Q: What does DFT (PBEsol) give for AuAs2F12 (P-1)?
A: The density of states within about 0.4 eV of the Fermi energy is 0.180 states/eV per atom.

Task: estimate the DFT (PBEsol) result for Li substituting for Ag (Li_Ag) (site 3 of 3) in Ag5Cu2 (I4/mmm) (1 in 25).
Answer: substitution energy E_sub -0.5 eV

Task: estimate the PET-OMat-S+D3(BJ) (machine-learned potential) result for Ag2I6Te (R-3).
Answer: bulk elastic modulus 18 GPa

Q: What does hybrid DFT (HSE06) give for the half-Heusler MgPdSb(110) surface (11.1 Å film) (remark: doubtful: it includes the strain energy of another functional's geometry)?
A: The surface formation energy is 0.9 J m-2.

Task: estimate the HSEsol result for ordered Mn4OsSi0.5Ge0.5 (C2/m).
Answer: calculated bandgap energy 0.0 eV

Task: estimate the DFT-LDA result for rutile tin dioxide (P4_2/mnm).
Answer: median optical transition energy 8.860 eV

Task: estimate the DFT (r2SCAN) result for ordered Ge0.4375Si0.5625 (Cm).
Answer: length of lattice vector a 12.98 angstrom, lattice parameter b 3.917 angstrom and cell length c 13.55 angstrom

Task: estimate the PET-MAD-S 1.6 (machine-learned potential) result for AuCa2Ge2 (C2/m).
Answer: V/N 23 Å^3/atom

Q: What does r²SCAN+rVV10 give for In substituting for Mg (In_Mg) in CMgScZr2 (P4/mmm) (1 in 8)?
A: The density of states within about 0.4 eV of the Fermi energy is 0.521 states/eV per atom.

Q: What does DFT (r2SCAN) give for S substituting for Te (S_Te) in AgInSeTe (R3m) (1 in 7)?
A: The substitution energy E_sub is -0.6 eV.

Q: What does DFT (PBEsol) give for Ag substituting for Ni (Ag_Ni) (site 3 of 4) in Co2Fe3Ni7 (Pm) (1 in 14)?
A: The substitution energy E_sub is 1.4 eV.

Task: estimate the DFT (r2SCAN) result for vanadium substituting for Ti (site 1 of 2) in C2OTi3 (C2/m) (1 in 18).
Answer: density of states within about 0.4 eV of the Fermi energy 0.339 states/eV per atom